First-principles data

r²SCAN + spin-orbit coupling gives K2SnS4 (No. 12) a valence-band spin-splitting energy of 0.00 meV, a valence-band spin-splitting constant of 0.00 eV Å, a SOC-induced conduction-band spin splitting of 0.00 meV and a k-linear conduction-band spin-splitting coefficient of 0.00 eV Å.

r2SCAN gives Mg2SbH (No. 11) an electron m* at 9° relative to the a axis of 0.75 m0 and an effective mass of electrons in the plane perpendicular to that direction of 0.28 m0.

r2SCAN gives Ba4ZnSn (No. 15) a d ln M/d ln V of -0.44 and an inverse volume compressibility of 13.8 GPa.

r²SCAN+U gives Na2BiPuO6 (No. 146) a volume of 14.3 Å^3/atom.

r²SCAN + spin-orbit coupling predicts that NaCdSb (Pnma) has an E_g (r2SCAN+SOC) of 0.23 eV.

r2SCAN gives SrCu2SiS4 (No. 23) a magnitude of the Cu quadrupole coupling constant of 46.0 MHz, a frequency of the uppermost Cu NQR line of 23.4 MHz, a silicon electric field gradient (V_zz) of 0.21 ×10²¹ V/m², a quadrupole asymmetry parameter for silicon of 0.72, a sulfur electric field gradient (V_zz) of 9.31 ×10²¹ V/m² and a quadrupole asymmetry parameter for sulfur of 0.64.

r²SCAN+rVV10 gives Ba2CuO2Br (R-3m) a pressure coefficient of the band gap dE_g/dP of -6.4 meV/GPa, a calculated dE_g/d ln V of 0.31 eV, a calculated direct-gap volume deformation potential a_V of 0.31 eV and an inverse volume compressibility of 47.8 GPa.

r2SCAN gives Eu5Zr3S12 (No. 189) a volume of 23.3 Å^3/atom.

r2SCAN gives PbO (No. 19) a calculated VBM–CBM gap of 2.30 eV. Measurements on PbO (phase not stated) find a band gap of 2.0 eV (indirect).

r²SCAN+rVV10 gives CuSc5Te8 (No. 216) a K/μ of 3.45, a longitudinal sound velocity of 3.81 km s⁻¹, a transverse sound velocity of 1.74 km s⁻¹, a mean sound velocity v_m of 1.96 km s⁻¹, a Debye temperature θ_D of 188 K and a κ_ph,min of 0.42 W/(m K).

r2SCAN gives Y6IrSi2 (P-62m) a CIE L* of 69, a CIE a* of 2, a color parameter b* of -4 and a C* value in CIELAB color space of 4.

r2SCAN gives FeCo2Al8 (No. 71) a max. atomic-sphere spin moment m_s of 1.73 μB.